Computed values

Ru(0001) with adsorbed cyclo-CCH(O)CH2CH2CCHCH2CH2 was studied in rev-vdW-DF2, where its q_Bader(ads) equals -1.08 e, its ΔWF on adsorption, 1.02 nm² per adsorbate equals -0.95 eV and its wavenumber of the stiffest harmonic adsorbate mode equals 2999 cm⁻¹.
N2H4 adsorbed on α-cristobalite SiO2(101) with 4.9 Si-CH3 per nm² (coverage 0.61 per nm², intact) was studied in r²SCAN+rVV10, where its total Bader charge summed over the adsorbate atoms, net of nuclear charge equals 0.01 e and its adsorption-induced change in vacuum level, ΔE_vac equals 0.24 eV.
chain-C6 adsorbed on Al-terminated γ-TiAl(110) (chain-C6: a chain of bare carbon atoms) was studied in rev-vdW-DF2, where its q_Bader(ads) equals -5.83 e, its ΔWF on adsorption, 1.37 nm² per adsorbate equals 0.02 eV and its wavenumber of the stiffest harmonic adsorbate mode equals 1361 cm⁻¹.
Within rev-vdW-DF2, MoCl2 adsorbed on Mo(110) precovered with 6.2 I per nm² (1.12 nm² cell) is found to have a q_Bader(ads) of -0.40 e, a ΔWF on adsorption of 0.72 eV and a wavenumber of the stiffest harmonic adsorbate mode of 301 cm⁻¹.
PCl3 on unpassivated RuAl(110) (undissociated, 1.00 molecules/nm²) was studied in r²SCAN+rVV10 (remark: at best metastable, as a reacted form is lower in r2SCAN+rVV10), where its total Bader charge summed over the adsorbate atoms, net of nuclear charge equals -0.27 e and its adsorbate-induced work-function shift, Δφ equals 0.14 eV.
TiCl4 adsorbed on bare Ir(111) (coverage 0.98 per nm², intact) was studied in r²SCAN+rVV10, where its total Bader charge summed over the adsorbate atoms, net of nuclear charge equals -0.19 e and its adsorbate-induced work-function shift, Δφ equals 0.06 eV.
Mo(NH)Cl4 adsorbed on Mo/N-terminated β-Mo2N(001) was studied in rev-vdW-DF2 (remark: some starts fell apart, so it may be short-lived), where its q_Bader(ads) equals -1.41 e, its ΔWF on adsorption, 1.08 nm² per adsorbate equals 1.25 eV and its wavenumber of the stiffest harmonic adsorbate mode equals 3363 cm⁻¹.
Within r²SCAN+rVV10, MoOCl4 on clean α-MoO3(010) (undissociated, 0.77 molecules/nm²) is found to have a total Bader charge summed over the adsorbate atoms, net of nuclear charge of 0.05 e and an adsorption-induced change in vacuum level, ΔE_vac of 0.26 eV.
CH2N adsorbed on Si-terminated NiSi2(111) was studied in rev-vdW-DF2, where its q_Bader(ads) equals -0.76 e, its ΔWF on adsorption, 1.15 nm² per adsorbate equals -0.22 eV and its wavenumber of the stiffest harmonic adsorbate mode equals 2974 cm⁻¹.
CH2OH adsorbed on Si-terminated tetragonal MoSi2(112) was studied in rev-vdW-DF2, where its q_Bader(ads) equals -0.61 e, its ΔWF on adsorption, 1.24 nm² per adsorbate equals 0.17 eV and its wavenumber of the stiffest harmonic adsorbate mode equals 3519 cm⁻¹.
AlMe2(OiPr) adsorbed on Si(100)-(2×1), with one OH and one H on each dimer, and every OH on the same side of the row (undissociated, 0.85 molecules/nm²) was studied in r²SCAN+rVV10, where its total Bader charge summed over the adsorbate atoms, net of nuclear charge equals 0.05 e and its adsorption-induced change in vacuum level, ΔE_vac equals 0.33 eV.
Within r²SCAN+rVV10, O2 on clean monoclinic HfO2(-111) (undissociated, 0.76 molecules/nm²) is found to have a total Bader charge summed over the adsorbate atoms, net of nuclear charge of -0.02 e, an adsorption-induced change in vacuum level, ΔE_vac of -0.15 eV and an unsigned net spin moment of the adsorbate by Hirshfeld population analysis of 1.93 μ_B.
N2H4 on hydroxylated monoclinic ZrO2(-111) with 4.5 bridging OH per nm² (undissociated, 0.75 molecules/nm²) was studied in r²SCAN+rVV10, where its total Bader charge summed over the adsorbate atoms, net of nuclear charge equals 0.05 e and its adsorption-induced change in vacuum level, ΔE_vac equals -0.42 eV.
Si2Cl6/CoSi2(111), clean surface, Si-Co-Si trilayer termination (undissociated, 0.91 molecules/nm²) was studied in r²SCAN+rVV10 (remark: at best metastable, as a reacted form is lower in r2SCAN+rVV10), where its total Bader charge summed over the adsorbate atoms, net of nuclear charge equals -0.05 e and its adsorbate-induced work-function shift, Δφ equals -0.13 eV.
MoF6 adsorbed on bare Si0.5Ge0.5(100), with buckled dimers (p(2×2)) (coverage 0.82 per nm², intact) was studied in r²SCAN+rVV10 (remark: partly dissociated, with a bond stretched by over 18%; the gap nearly closes, so it's sensitive to the cell and method; one random arrangement of the alloy), where its total Bader charge summed over the adsorbate atoms, net of nuclear charge equals -1.55 e, its adsorption-induced change in vacuum level, ΔE_vac equals 0.95 eV and its unsigned net spin moment of the adsorbate by Hirshfeld population analysis equals 1.77 μ_B.
Within r²SCAN+rVV10, CF2 adsorbed on bare θ-TaN(0001), ending in Ta (coverage 1.12 per nm², intact) (remark: the surface is metastable, as it has a lower form; at best metastable, as a reacted form is lower in r2SCAN+rVV10) is found to have a total Bader charge summed over the adsorbate atoms, net of nuclear charge of -1.29 e and an adsorbate-induced work-function shift, Δφ of -0.09 eV.
PH3 adsorbed on a bare amorphous InGaZnO4 slab (undissociated, 0.86 molecules/nm²) was studied in r²SCAN+rVV10 (remark: one small patch, and a learned potential made the glass), where its total Bader charge summed over the adsorbate atoms, net of nuclear charge equals 0.21 e and its adsorption-induced change in vacuum level, ΔE_vac equals -0.91 eV.
MgCp2 adsorbed on a free monolayer of MoS2 (undissociated, 0.72 molecules/nm²) was studied in r²SCAN+rVV10, where its total Bader charge summed over the adsorbate atoms, net of nuclear charge equals 0.05 e and its adsorption-induced change in vacuum level, ΔE_vac equals -0.24 eV.
BBB on the Al/Co-terminated (110) surface of CoAl was studied in rev-vdW-DF2, where its q_Bader(ads) equals -1.10 e, its ΔWF on adsorption, 0.91 nm² per adsorbate equals 0.34 eV and its wavenumber of the stiffest harmonic adsorbate mode equals 1210 cm⁻¹.
Within r²SCAN+rVV10, the F2–graphene adsorption complex (freestanding sheet) (undissociated, 0.77 molecules/nm²) (remark: at best metastable, as a reacted form is lower in r2SCAN+rVV10) is found to have a total Bader charge summed over the adsorbate atoms, net of nuclear charge of -0.36 e and an adsorbate-induced work-function shift, Δφ of 1.41 eV.
Within rev-vdW-DF2, W(CO)3 adsorbed on W(110) is found to have a q_Bader(ads) of -3.07 e, a ΔWF on adsorption, 1.14 nm² per adsorbate of -0.01 eV and a wavenumber of the stiffest harmonic adsorbate mode of 1160 cm⁻¹.
Within r²SCAN+rVV10, ZnEt2 adsorbed on hydroxylated bixbyite In2O3(111), with 3.4 bridging OH per nm² (coverage 0.56 per nm², intact) (remark: at best metastable, as a reacted form is lower in r2SCAN+rVV10; a bond of the surface opens) is found to have a total Bader charge summed over the adsorbate atoms, net of nuclear charge of 0.08 e and an adsorption-induced change in vacuum level, ΔE_vac of 0.05 eV.
Within rev-vdW-DF2, CH3CH(CH2)CH3 adspecies on the Al termination of Al3Ta(110) is found to have a q_Bader(ads) of -0.74 e, a ΔWF on adsorption, 1.4 nm² per adsorbate of 0.18 eV and a wavenumber of the stiffest harmonic adsorbate mode of 2995 cm⁻¹.
NbCp(CO)3 adsorbed on Si-terminated NbSi2(10-12) was studied in rev-vdW-DF2 (remark: the surface itself rearranges), where its q_Bader(ads) equals -0.65 e, its ΔWF on adsorption, 2.05 nm² per adsorbate equals -0.53 eV and its wavenumber of the stiffest harmonic adsorbate mode equals 3158 cm⁻¹.